Simulation summary

Br2Cl4Cs2InNa (space group No. 139); r²SCAN+D3(BJ) (remark: doubtful: the cell and its end members may not have kept one structure); formation energy referenced to the Fm-3m phases of Cs2NaInCl6 and Cs2NaInBr6: 5.783 meV/atom
As3Ba3In2P (space group No. 5), 3 GPa; r²SCAN; lowest q = 0 optical phonon frequency ν_opt (minus sign if imaginary): 45.03 cm^-1